With r2SCAN, we obtain for a Zn atom (bonded to 4 O; 3.64 Å from the defect) at an O vacancy (charge 0; the missing O was bonded to 1 In, 1 Ga and 1 Zn; nearest metals In at 1.8 Å, Ga at 2.5 Å, Zn at 2.6 Å, Zn at 2.7 Å and In at 3.3 Å) in a-InGaZnO (In:Ga:Zn = 3:2:1) (remark: such values missed their lab check; a learned potential made the glass; it may ionize in a larger cell; the sign means little, as η is near 1) a quadrupole coupling C_Q of ⁶⁷Zn of -18.4 MHz and a field-gradient asymmetry η of 1.

With optB88-vdW//rev-vdW-DF2, we obtain for the reaction Ni(CH2CHCH2)(Cp)* → Ni(Cp)* + CH2CHCH2* on Ni-terminated δ-Ni2Si(100) (axes b < a < c) precovered with 3.8 Cl per nm² (1.05 nm² cell) (remark: the same calculation in rev-vdW-DF2 missed its lab check on clean surfaces' barriers; the layer rearranges into a higher form than its reference, and a lower one may exist; the barrier may be too high, as the path starts above the reactants' lowest state) an activation barrier from the adsorbed reactant of 0.41 eV.

With rev-vdW-DF2, we obtain for cyclo-CH(CH3)CH2N(CH3)2SiHO_ads at the Ni(111) surface a shortest bond from adsorbate Si to surface Ni of 2.19 Å, a shortest bond from adsorbate H to surface Ni of 1.56 Å, a longest C-C bond length within the adsorbate of 1.53 Å, a longest C-N bond length within the adsorbate of 1.49 Å, a N-Si bond length within the adsorbate of 2.07 Å and a Si-H bond length within the adsorbate of 1.79 Å.

Calculations on an O atom (bonded to 2 In and 1 Zn; 3.21 Å from the defect) at an O vacancy (charge 0; the missing O was bonded to 2 In and 1 Ga; nearest metals In at 1.5 Å, In at 2.0 Å, Ga at 2.1 Å, Ga at 3.2 Å and Zn at 3.4 Å) in a-InGaZnO (In:Ga:Zn = 2:1:2) with r2SCAN (remark: not checked against measurements; a learned potential made the glass; with the core hole its sign may differ) yield an initial-state O 1s binding-energy shift (relative to its element's mean in the defect-free film) of -0.14 eV and an initial-state O 1s binding-energy shift (relative to the same atom without the defect) of -0.43 eV.

With RPBE//rev-vdW-DF2, we obtain for the reaction Co(iPr-dad)2* → Co(CH3CH(CH3)NCHCNCH(CH3)CH3)(iPr-dad)* + H* on Co/Si-terminated CoSi(100) precovered with 1.9 N(CH3)2 per nm² (1.56 nm² cell, iPr-dad: 1,4-diisopropyl-1,4-diazabutadiene) (remark: the reactant is unbound in this method, so this means little; the top lies below the separated reactants or products) an activation barrier from the adsorbed reactant of -0.32 eV.

Calculations on dissolved Ag in Nb in Im-3m with RPBE on r2SCAN geometries (remark: the same calculation in r2SCAN missed its lab check on differences between solutes) yield an equilibrium activation energy of diffusion by vacancies, from its most stable site of 3.19 eV.

Calculations on Pd at a substitutional site in cubic diamond (C) (charge -2, spin 1, about C3v symmetry, nucleus: C with 4 C at 1.49 to 1.57 Å, 2.56 Å from the atom with the most spin, mean of 6 alike) with PBEsol on HSE06 geometries yield an isotropic ¹³C hyperfine coupling a of -3.93 MHz, an axial ¹³C hyperfine coupling b (A∥ = a + 2b) of -0.52 MHz and a net spin on the atom (in its Voronoi cell) of 0.015 electrons.

With HSE06 ΔSCF on r2SCAN+rVV10 geometries, we obtain for a C atom (in C9H21O3Ti; bonded to 3 H and C; one of 6 alike) of the adsorbed product of the step O-H* + Ti(OiPr)4 → O-Ti(OiPr)3* + iPrOH on hydroxylated β-Ga2O3(010), with 5.8 terminal OH and 5.8 bridging OH per nm² (coverage 0.73 per nm²) (remark: its lab check passed, but had no case like this; the product may have lower forms) a core-level C 1s binding energy (from the vacuum level of the adsorbate-free surface, calibrated to one measured line) of 289.89 eV.

Calculations on the reaction HfCpCl3* + SiI3* → HfCpCl2* + SiClI3* on Si-terminated HfSi(210) (axes b < c < a) with r2SCAN+rVV10//rev-vdW-DF2 (remark: the same calculation in rev-vdW-DF2 missed its lab check; an adsorbate has partly split; the barrier may be too low, as DFT didn't follow the whole path) yield an activation barrier from the separately adsorbed reactants of 1.89 eV.

Calculations on a Ga atom (neighbours O at 1.86, 1.87 and 1.98 Å; H at 1.54 Å; nearest metal Ga at 2.83 Å; 1.54 Å from the defect) at interstitial H (charge -1; as H on metal; nearest metals Ga at 1.5 Å, Ga at 3.3 Å, Zn at 3.3 Å, Ga at 3.3 Å and Ga at 3.4 Å) in non-crystalline Ga-Zn oxide of metal composition Ga:Zn = 2:1 with HSE06 ΔSCF on r2SCAN geometries (remark: not checked against measurements; a learned potential made the glass; usually not the lowest form at this charge; includes a lasting rearrangement of the glass; without the cell's charged background, about 0.2 eV higher per unit of positive charge) yield a core-level Ga 2p binding-energy shift (relative to its element's mean in the defect-free film) of -0.04 eV.

With PBEsol ΔSCF on r2SCAN+rVV10 geometries, we obtain for a C atom (bonded to O and Mo; one of 3 alike) of intact adsorbed Mo(CO)6 on bare (111)-oriented platinum surface (surface coverage 0.94 nm⁻²) (remark: its lab check passed, but had no case like this; at best metastable, as a reacted form is lower) a core-level C 1s binding energy (from the Fermi level, calibrated to one measured line) of 285.82 eV.

Calculations on W(NtBu)2(NMe2)2 adsorbed on hydroxylated wurtzite ZnO(0001), with 5.6 bridging OH per nm² (coverage 0.69 per nm², intact) with rev-vdW-DF2//r2SCAN+rVV10 (remark: not checked against measurements; the slab has an unscreened polarization field; a bond of the surface opens) yield an adsorption energy (negative if bound) of -2.01 eV.